Relaxed structures from a DFT study of interstitial Li at the perfect basal screw dislocation in GaN (P63mc)

They can include metastable forms and reference structures, such as a clean host or a free molecule. Learned potentials proposed many of the starting structures, and made any amorphous part.

The defect in the dipole's cell (Ga288LiN288, charge +1), relaxed in r2SCAN:
577
Lattice="16.6421 -15.5336 1.5917 16.5744 15.5336 -1.592 0 0 12.7345" pbc="T T T"
N 23.276 7.486 -0.671
Ga 10.366 8.083 -0.627
Ga 23.33 5.582 -0.501
N 12.207 7.451 -0.474
Ga 21.427 8.113 -0.508
N 21.436 10.054 -0.493
Ga 12.212 10.667 -0.487
N 21.462 4.866 -0.431
Ga 12.218 5.5 -0.417
N 17.739 7.459 -0.406
Ga 15.894 8.093 -0.397
N 15.902 10.041 -0.401
Ga 17.738 10.685 -0.393
N 15.9 4.863 -0.312
Ga 17.725 5.512 -0.316
N 17.737 12.632 -0.32
Ga 15.897 13.266 -0.296
N 12.203 2.263 -0.185
Ga 21.361 2.867 -0.17
N 17.723 2.273 -0.138
Ga 15.885 2.913 -0.146
N 15.925 -0.319 0.136
Ga 17.751 0.323 0.112
N 21.445 -0.312 0.202
Ga 12.238 0.318 0.18
N 3.861 2.277 0.209
Ga 29.756 2.911 0.2
N 17.765 -2.904 0.322
Ga 15.925 -2.27 0.299
Ga 23.256 0.344 0.286
N 25.997 2.251 0.341
N 12.243 -2.918 0.39
Ga 21.461 -2.274 0.417
N 10.428 -0.321 0.378
Ga 10.412 -2.263 0.533
N 23.298 -2.89 0.626
Ga 7.608 2.906 0.562
N 7.613 4.856 0.611
Ga 26.078 5.498 0.645
N 10.402 -5.498 0.655
Ga 23.309 -4.849 0.654
N 27.014 -5.497 0.939
Ga 6.702 -4.837 0.942
Ga 24.216 8.117 0.907
N 6.69 -2.887 0.967
Ga 24.22 2.907 1.035
N 24.244 4.86 1.021
Ga 9.443 5.492 0.964
N 9.431 7.445 0.951
Ga 27.024 -2.272 1.06
N 20.506 7.454 1.088
Ga 13.134 8.086 1.125
N 13.14 10.035 1.11
Ga 20.504 10.688 1.118
N 28.855 -2.918 1.203
Ga 4.854 -2.264 1.177
N 27.039 -0.324 1.213
N 9.391 2.25 1.243
N 13.145 4.859 1.199
Ga 20.506 5.51 1.184
N 14.976 7.452 1.194
Ga 18.661 8.097 1.179
N 18.667 10.044 1.187
Ga 14.976 10.675 1.193
Ga 6.644 0.355 1.32
N 18.671 4.869 1.27
Ga 14.977 5.503 1.267
N 14.977 12.624 1.279
Ga 18.659 13.271 1.28
N 4.838 -0.316 1.392
Ga 28.854 0.314 1.411
N 20.446 2.26 1.415
Ga 13.131 2.912 1.398
Ga 18.623 2.92 1.441
N 32.538 -0.318 1.457
Ga 1.15 0.33 1.482
N 14.965 2.269 1.46
N 15.008 -13.265 1.726
N 18.679 -0.321 1.729
Ga 14.995 0.32 1.71
Ga 18.681 -12.61 1.753
N 13.173 -0.323 1.787
Ga 20.502 0.316 1.756
N 28.813 2.261 1.776
Ga 4.795 2.929 1.841
N 18.698 -10.66 1.912
Ga 15.019 -10.031 1.922
N 15.005 -2.91 1.906
Ga 18.686 -2.274 1.907
Ga 26.991 2.906 1.946
N 13.181 -10.675 1.988
Ga 20.535 -10.02 1.999
N 15.008 -8.081 1.993
Ga 18.695 -7.439 2.008
N 18.696 -5.488 1.998
Ga 15.008 -4.86 1.993
N 20.528 -2.901 2.008
Ga 13.168 -2.272 1.955
N 24.295 -0.311 2.016
Ga 9.443 0.323 1.96
N 6.59 2.246 2.026
N 20.534 -8.071 2.094
Ga 13.17 -7.446 2.062
N 13.169 -5.499 2.076
Ga 20.537 -4.857 2.07
N 9.466 -8.087 2.24
N 9.463 -2.901 2.166
Ga 24.249 -2.261 2.229
N 27.008 4.848 2.19
Ga 6.663 5.491 2.192
Ga 24.236 -7.448 2.3
N 24.243 -5.491 2.267
Ga 9.477 -4.846 2.261
N 7.636 -5.476 2.515
Ga 26.081 -4.858 2.518
Ga 7.64 -2.25 2.549
N 23.27 7.447 2.503
N 26.072 -2.905 2.609
N 10.388 4.852 2.597
Ga 23.275 5.497 2.612
Ga 10.366 8.083 2.557
N 12.208 7.45 2.709
Ga 21.432 8.096 2.671
N 21.436 10.045 2.69
Ga 12.212 10.667 2.696
N 3.923 -2.898 2.769
Ga 29.782 -2.274 2.822
N 7.686 -0.308 2.759
Ga 26.058 0.314 2.814
N 23.196 2.242 2.75
Ga 10.375 2.909 2.833
N 21.433 4.874 2.775
Ga 12.218 5.5 2.767
N 17.742 7.456 2.776
Ga 15.898 8.091 2.785
N 15.903 10.04 2.782
Ga 17.74 10.681 2.789
Ga 21.403 2.923 2.95
N 15.908 4.863 2.869
Ga 17.741 5.509 2.861
N 17.737 12.63 2.863
Ga 15.898 13.266 2.887
N 2.078 -0.314 3.049
N 29.786 -0.324 2.988
Ga 3.902 0.343 3.033
N 12.201 2.263 2.999
N 17.714 2.27 3.049
Ga 15.882 2.914 3.039
Ga 31.612 0.321 3.066
N 17.76 -13.258 3.323
Ga 15.931 -12.619 3.333
N 15.923 -0.32 3.32
Ga 17.748 0.322 3.295
N 21.448 -0.325 3.386
Ga 12.237 0.318 3.364
N 3.861 2.277 3.393
Ga 29.748 2.91 3.379
N 15.939 -10.669 3.5
Ga 17.776 -10.025 3.51
N 17.765 -2.906 3.506
Ga 15.925 -2.271 3.482
Ga 23.255 0.343 3.461
N 26.001 2.247 3.531
N 21.463 -10.654 3.592
Ga 12.265 -10.033 3.608
N 17.771 -8.076 3.593
Ga 15.932 -7.443 3.585
N 15.931 -5.494 3.587
Ga 17.77 -4.857 3.581
N 12.243 -2.918 3.573
Ga 21.462 -2.28 3.601
N 10.427 -0.322 3.562
N 12.242 -8.085 3.662
Ga 21.466 -7.443 3.7
N 21.47 -5.489 3.678
Ga 12.245 -4.863 3.674
Ga 10.412 -2.264 3.718
Ga 7.608 2.906 3.745
Ga 10.406 -7.446 3.818
N 10.404 -5.497 3.84
Ga 23.309 -4.852 3.838
N 23.299 -2.894 3.81
N 7.613 4.855 3.795
Ga 26.059 5.493 3.818
N 23.303 -8.088 3.871
N 27.014 -5.498 4.122
Ga 6.699 -4.837 4.13
Ga 9.443 5.491 4.148
N 9.432 7.444 4.134
Ga 24.205 8.093 4.074
N 6.689 -2.887 4.151
Ga 27.025 -2.272 4.242
Ga 24.224 2.899 4.212
N 24.226 4.849 4.179
N 20.503 7.458 4.277
Ga 13.136 8.086 4.308
N 13.141 10.034 4.293
Ga 20.504 10.682 4.3
N 28.856 -2.919 4.387
Ga 4.853 -2.264 4.362
N 27.04 -0.325 4.395
N 9.391 2.25 4.427
N 13.148 4.86 4.382
Ga 14.981 5.503 4.448
Ga 20.498 5.513 4.373
N 14.978 7.452 4.377
Ga 18.661 8.096 4.362
N 18.666 10.043 4.371
Ga 14.978 10.674 4.376
Ga 6.643 0.355 4.504
N 18.666 4.867 4.458
N 14.978 12.623 4.463
Ga 18.659 13.269 4.463
N 4.837 -0.316 4.576
N 32.538 -0.319 4.64
Ga 28.853 0.314 4.594
N 14.96 2.268 4.642
N 20.462 2.267 4.56
Ga 13.128 2.913 4.581
Ga 18.637 2.917 4.614
Ga 1.15 0.329 4.666
N 15.003 -13.265 4.909
Ga 18.681 -12.611 4.937
N 18.682 -0.32 4.911
Ga 14.992 0.319 4.893
Ga 20.505 0.328 4.925
N 13.171 -0.324 4.971
N 28.813 2.26 4.961
Ga 4.795 2.929 5.025
N 18.698 -10.66 5.096
Ga 15.021 -10.031 5.107
N 15.004 -2.911 5.089
Ga 13.167 -2.272 5.139
Ga 18.688 -2.274 5.089
Ga 9.443 0.322 5.144
Ga 26.991 2.906 5.124
N 13.185 -10.677 5.175
Ga 20.535 -10.02 5.183
N 15.009 -8.082 5.177
Ga 13.171 -7.447 5.247
Ga 18.694 -7.441 5.192
N 18.696 -5.491 5.181
Ga 15.008 -4.86 5.177
N 20.527 -2.908 5.19
N 24.297 -0.314 5.2
N 6.59 2.245 5.21
N 20.534 -8.071 5.278
N 13.17 -5.5 5.26
Ga 20.536 -4.862 5.253
N 9.464 -8.091 5.421
Ga 9.473 -4.851 5.444
N 9.461 -2.904 5.35
Ga 24.251 -2.263 5.411
N 27 4.849 5.367
Ga 6.663 5.491 5.376
Ga 24.236 -7.449 5.484
N 24.244 -5.493 5.451
N 7.634 -5.49 5.696
Ga 26.082 -4.86 5.701
Ga 7.64 -2.25 5.732
N 23.269 7.442 5.686
Ga 10.366 8.083 5.74
N 26.073 -2.907 5.792
N 10.388 4.852 5.78
Ga 23.273 5.492 5.768
N 7.686 -0.309 5.943
N 23.196 2.236 5.938
Ga 12.218 5.5 5.949
N 12.208 7.45 5.892
Ga 21.431 8.092 5.855
N 21.436 10.042 5.876
Ga 12.213 10.666 5.879
N 3.923 -2.902 5.952
Ga 29.783 -2.275 6.005
Ga 26.058 0.313 5.993
Ga 10.375 2.909 6.017
N 21.432 4.871 5.968
Ga 17.74 5.507 6.044
N 17.742 7.455 5.962
Ga 15.899 8.091 5.969
N 15.903 10.039 5.966
Ga 17.74 10.68 5.972
N 17.737 12.629 6.047
Ga 21.402 2.92 6.095
N 15.907 4.863 6.054
Ga 15.898 13.265 6.07
N 2.078 -0.315 6.232
N 29.787 -0.325 6.17
Ga 3.902 0.343 6.217
Ga 31.613 0.321 6.249
N 12.201 2.263 6.184
N 17.709 2.268 6.221
Ga 15.879 2.913 6.218
N 17.759 -13.259 6.506
Ga 15.929 -12.619 6.515
N 15.92 -0.322 6.502
Ga 12.236 0.318 6.548
Ga 17.744 0.32 6.473
N 21.45 -0.335 6.558
Ga 23.254 0.338 6.64
N 3.861 2.277 6.576
Ga 29.75 2.911 6.56
N 15.939 -10.67 6.685
Ga 17.775 -10.025 6.695
N 17.763 -2.909 6.687
Ga 15.924 -2.272 6.665
N 10.427 -0.323 6.745
N 26.001 2.247 6.717
N 21.463 -10.655 6.776
Ga 12.26 -10.034 6.788
N 12.24 -8.085 6.845
N 17.771 -8.076 6.777
Ga 15.931 -7.444 6.769
N 15.931 -5.495 6.771
Ga 17.769 -4.86 6.764
N 12.243 -2.919 6.757
Ga 21.464 -2.289 6.778
Ga 21.466 -7.443 6.885
N 21.47 -5.488 6.863
Ga 12.244 -4.864 6.857
Ga 10.411 -2.266 6.901
Ga 7.608 2.906 6.929
Ga 10.403 -7.447 6.997
N 10.403 -5.498 7.023
Ga 23.311 -4.853 7.021
N 23.302 -2.895 6.994
N 7.613 4.855 6.978
Ga 26.063 5.494 6.994
N 23.303 -8.088 7.055
Ga 24.207 8.097 7.247
N 27.014 -5.498 7.306
Ga 6.699 -4.842 7.309
N 6.69 -2.891 7.334
N 24.228 4.852 7.348
Ga 9.443 5.491 7.332
N 9.432 7.445 7.318
Ga 27.026 -2.276 7.423
Ga 24.224 2.903 7.388
Ga 4.854 -2.266 7.544
N 20.505 7.449 7.467
Ga 13.134 8.086 7.491
Ga 18.662 8.095 7.546
N 13.14 10.034 7.477
Ga 20.504 10.685 7.481
N 28.857 -2.92 7.57
N 27.043 -0.329 7.574
N 9.391 2.25 7.611
N 13.146 4.859 7.565
N 18.67 4.864 7.647
Ga 14.977 5.502 7.63
Ga 20.504 5.503 7.564
N 14.977 7.452 7.56
N 18.667 10.042 7.555
Ga 14.977 10.675 7.559
N 14.977 12.623 7.646
Ga 18.659 13.271 7.646
Ga 6.644 0.355 7.687
N 20.43 2.23 7.691
N 4.838 -0.317 7.759
N 32.538 -0.319 7.824
Ga 1.15 0.329 7.849
Ga 28.856 0.312 7.776
N 14.965 2.268 7.828
Ga 13.13 2.912 7.766
Ga 18.615 2.915 7.788
N 15.005 -13.265 8.092
Ga 18.681 -12.611 8.12
N 18.669 -0.33 8.092
Ga 14.994 0.319 8.076
Ga 20.49 0.287 8.089
N 28.819 2.259 8.143
N 13.172 -0.324 8.155
Ga 4.795 2.929 8.208
N 18.698 -10.66 8.28
Ga 15.017 -10.031 8.29
N 15.005 -2.911 8.274
Ga 13.167 -2.272 8.322
Ga 18.682 -2.281 8.272
Ga 9.443 0.322 8.328
Ga 27.003 2.906 8.296
N 13.18 -10.676 8.358
Ga 20.535 -10.02 8.366
N 15.007 -8.082 8.361
Ga 13.169 -7.447 8.43
Ga 18.694 -7.44 8.376
N 13.169 -5.5 8.444
N 18.696 -5.488 8.366
Ga 15.007 -4.861 8.361
Ga 20.537 -4.859 8.438
N 20.527 -2.903 8.374
N 24.294 -0.306 8.389
N 6.59 2.245 8.393
N 20.534 -8.07 8.462
N 9.462 -2.905 8.534
N 9.464 -8.091 8.604
N 24.243 -5.492 8.636
Ga 9.473 -4.852 8.627
Ga 24.249 -2.261 8.595
N 26.99 4.847 8.553
Ga 6.663 5.491 8.56
Ga 24.237 -7.449 8.668
N 7.634 -5.49 8.878
Ga 26.082 -4.858 8.885
Ga 7.64 -2.25 8.915
Ga 23.297 5.518 8.917
N 23.269 7.451 8.869
Ga 10.366 8.083 8.924
N 26.072 -2.904 8.976
N 10.388 4.852 8.964
Ga 21.43 8.106 9.034
N 3.923 -2.9 9.135
N 7.686 -0.309 9.126
Ga 12.218 5.5 9.133
N 12.207 7.451 9.076
N 17.739 7.457 9.145
N 15.902 10.041 9.15
N 21.437 10.049 9.058
Ga 12.213 10.666 9.063
Ga 29.782 -2.276 9.189
Ga 26.068 0.293 9.172
N 23.193 2.263 9.153
Ga 21.335 2.822 9.21
Ga 10.376 2.909 9.2
N 21.439 4.835 9.179
N 15.901 4.861 9.237
Ga 17.726 5.51 9.223
Ga 15.895 8.093 9.152
Ga 17.738 10.684 9.153
N 17.736 12.632 9.229
Ga 15.897 13.266 9.254
N 2.078 -0.314 9.415
N 29.786 -0.325 9.355
Ga 3.902 0.343 9.4
Ga 31.612 0.321 9.433
N 12.202 2.263 9.367
N 17.724 2.271 9.414
Ga 15.885 2.912 9.405
N 17.759 -13.259 9.69
Ga 15.93 -12.619 9.698
N 15.924 -0.32 9.687
N 21.439 -0.319 9.745
Ga 12.237 0.318 9.731
Ga 17.748 0.321 9.661
Ga 29.752 2.91 9.745
Ga 15.924 -2.271 9.85
Ga 23.249 0.335 9.834
N 3.861 2.277 9.76
N 15.939 -10.67 9.868
Ga 17.775 -10.025 9.878
Ga 17.77 -4.858 9.949
N 12.243 -2.919 9.941
N 17.764 -2.906 9.875
N 10.428 -0.322 9.929
N 26.05 2.23 9.899
N 21.464 -10.654 9.96
Ga 12.256 -10.034 9.973
N 12.237 -8.086 10.03
N 17.771 -8.075 9.961
Ga 15.931 -7.444 9.952
N 15.931 -5.494 9.955
N 21.47 -5.486 10.047
Ga 12.243 -4.864 10.041
Ga 21.459 -2.28 9.966
Ga 21.466 -7.442 10.068
Ga 10.412 -2.265 10.084
Ga 7.609 2.907 10.112
N 23.303 -8.087 10.239
Ga 10.401 -7.449 10.182
N 10.402 -5.5 10.207
Ga 23.309 -4.85 10.205
N 23.298 -2.889 10.177
N 7.613 4.856 10.162
Ga 26.05 5.489 10.186
Ga 24.209 8.105 10.436
N 27.014 -5.497 10.49
Ga 6.701 -4.838 10.49
N 6.69 -2.888 10.517
Ga 9.443 5.492 10.515
N 9.431 7.445 10.502
Ga 27.026 -2.277 10.611
Ga 24.341 2.83 10.578
N 24.189 4.833 10.563
N 20.498 7.478 10.645
Ga 4.854 -2.264 10.727
N 13.146 4.859 10.749
Ga 20.438 5.558 10.743
N 14.977 7.452 10.744
Ga 13.134 8.086 10.675
Ga 18.648 8.11 10.729
N 13.14 10.034 10.661
N 18.664 10.052 10.738
Ga 14.977 10.675 10.743
Ga 20.503 10.689 10.666
N 28.857 -2.92 10.754
N 27.041 -0.33 10.765
N 9.392 2.25 10.794
Li 22.381 4.068 10.756
N 18.646 4.872 10.829
Ga 14.977 5.503 10.816
N 14.977 12.624 10.83
Ga 18.658 13.271 10.83
N 4.838 -0.316 10.943
Ga 6.644 0.355 10.87
N 20.478 2.285 10.936
Ga 13.131 2.912 10.949
N 32.538 -0.318 11.008
Ga 1.15 0.33 11.033
Ga 28.855 0.31 10.962
N 14.966 2.269 11.011
Ga 18.637 2.92 10.984
N 15.006 -13.265 11.275
Ga 18.681 -12.61 11.304
N 13.173 -0.323 11.338
N 18.683 -0.316 11.278
Ga 14.995 0.32 11.261
Ga 20.504 0.327 11.293
N 28.828 2.258 11.331
Ga 4.795 2.929 11.391
N 13.18 -10.676 11.539
N 18.698 -10.66 11.463
Ga 15.018 -10.031 11.472
Ga 20.535 -10.019 11.55
N 15.007 -8.082 11.544
N 18.697 -5.488 11.549
Ga 15.007 -4.859 11.544
N 15.005 -2.91 11.457
Ga 13.167 -2.272 11.506
Ga 18.688 -2.271 11.457
Ga 9.444 0.323 11.511
Ga 27.022 2.909 11.51
N 20.534 -8.07 11.645
Ga 13.169 -7.446 11.613
Ga 18.695 -7.439 11.559
N 13.169 -5.499 11.627
Ga 20.537 -4.856 11.622
N 20.528 -2.899 11.56
N 24.291 -0.304 11.569
N 6.59 2.246 11.576
N 9.462 -2.902 11.718
N 26.995 4.851 11.734
Ga 6.663 5.491 11.743
N 9.458 -8.097 11.79
N 24.242 -5.49 11.819
Ga 9.474 -4.848 11.81
Ga 24.249 -2.258 11.779
Ga 24.236 -7.448 11.852
N 7.634 -5.485 12.061
Ga 26.081 -4.858 12.069
Ga 7.64 -2.249 12.099
N 10.388 4.852 12.148
N 26.07 -2.904 12.161
N 3.923 -2.897 12.319
N 7.687 -0.308 12.31
N 23.189 2.262 12.301
Ga 29.782 -2.275 12.373
Ga 26.061 0.311 12.365
Ga 10.376 2.909 12.384
N 29.786 -0.325 12.54
N 2.078 -0.314 12.599
Ga 3.902 0.343 12.583
Ga 31.612 0.32 12.617
N 17.759 -13.258 12.873
Ga 15.93 -12.619 12.883
N 15.939 -10.669 13.051
N 21.463 -10.654 13.143
Ga 17.775 -10.025 13.061
N 17.771 -8.075 13.144
Ga 15.931 -7.443 13.136
N 15.932 -5.493 13.138
Ga 17.77 -4.856 13.132
Ga 12.26 -10.031 13.154
N 12.238 -8.083 13.212
N 21.469 -5.487 13.23
Ga 12.244 -4.864 13.224
Ga 21.466 -7.442 13.252
N 23.302 -8.087 13.422
Ga 10.402 -7.446 13.366
